Calculated properties

crystal; symmetry; case; functional; remark; result
Ba₄SbTe₂Cl; I4/mmm; -; r²SCAN; -; volume 42.6 Å³ per atom
cadmoselite (cadmium selenide); -; Cr_Cd, sublattice concentration 1/18; HSE; -; "net spin moment of the cell 4 μB; largest spin moment on one atom 3.657 μB"
Ir₂ErSi₂; I4/mmm; (100) facet, 4.0 Å slab; HSE; doubtful: it includes the strain energy of another functional's geometry; surface energy 2.27 J/m²
Hf₂Ge; I4/mcm; Mg_Ge, sublattice concentration 1/8; MS1; -; substitution energy 3.35 eV
AlCoRhRu; P3m1; (112̄0) facet, 4.1 Å slab; r²SCAN+rVV10; -; surface energy 2.62 J/m²
Sr2Pd; I4/mmm; Pt substituting for Pd, 1 in 9; HSE; doubtful: it includes the strain energy of another functional's geometry; substitution energy -0.47 eV
BiAg₅Mg₄; P4/mmm; -; r²SCAN; -; "lattice constant a 3.369 Å; lattice constant c 17.02 Å"
Ga₃InAsSb₃; R3m; -; GGA-PBEsol; -; "elastic constant C33 104.0 GPa; elastic constant C44 25.02 GPa; Poisson's ratio (Hill average) 0.275; Vickers hardness (empirical estimate) 4.088 GPa; longitudinal speed of sound in a polycrystal 3.964 km/s; transverse speed of sound in a polycrystal 2.207 km/s"
GaNiMnV; F4̄3m; -; GGA-PBEsol; -; volume 11.7 Å³ per atom
LaPd4Zn8; C2/m; Ni substituting for Zn (14-fold site), 1 in 16; HSE; -; substitution energy 0.39 eV
Al₇P₄SbAs₂; P1; -; HSE; -; computed band gap 2.03 eV
Mn₃Sb₂; R3̄m; -; SevenNet-l3i5 (machine-learned potential); -; volume 15.4 Å³ per atom